First-principles data

[ωB97M-V//ωB97X-D3(BJ)] O⁺ fragment ion production via e⁻ + YOBr → YBr + O⁺ + 2e⁻ in the gas phase (remark: not checked against measurements): thermodynamic energy threshold E_thr at 0 K = 20.38 eV
[CCSD(T)//ωB97X-D3(BJ)] gas-phase ion-pair formation e⁻ + AlMe2(OiPr) → AlMe(OiPr)⁺ + CH3⁻ + e⁻ (remark: not checked against measurements): thermodynamic energy threshold E_thr at 0 K = 9.75 eV
[ωB97M-V//ωB97X-D3(BJ)] the gas-phase ion-pair formation e⁻ + YMe3 → YMe2⁺ + CH3⁻ + e⁻ (remark: not checked against measurements): thermodynamic energy threshold E_thr at 0 K = 8.51 eV
[CCSD(T)//ωB97X-D3(BJ)] gas-phase dissociative ionization e⁻ + BH2(OEt) → BH2⁺ + OEt + 2 e⁻ (remark: not checked against measurements; a structure keeps a stray imaginary mode): thermodynamic energy threshold E_thr at 0 K = 14.24 eV
[B2GP-PLYP-D3(BJ)//ωB97X-D3(BJ)] the gas-phase dissociative electron attachment e⁻ + RuF(CO) → Ru(CO) + F⁻ (remark: not checked against measurements): thermodynamic energy threshold E_thr at 0 K = 0.85 eV
[ωB97M-V//ωB97X-D3(BJ)] the gas-phase dissociative electron attachment e⁻ + AlH2(NHtBu) → AlH2 + NHtBu⁻ (remark: not checked against measurements): thermodynamic energy threshold E_thr at 0 K = 3.70 eV
[CCSD(T)//ωB97X-D3(BJ)] dissociative ionization of gas-phase MoSF2 by electron impact to give MoF2⁺ + S + 2e⁻ (remark: not checked against measurements; some of this molecule's thresholds have a large triples correction): thermodynamic energy threshold E_thr at 0 K = 13.54 eV
[ωB97M-V//ωB97X-D3(BJ)] the gas-phase dissociative electron attachment e⁻ + AuCl2 → AuCl + Cl⁻ (remark: not checked against measurements): thermodynamic energy threshold E_thr at 0 K = -1.23 eV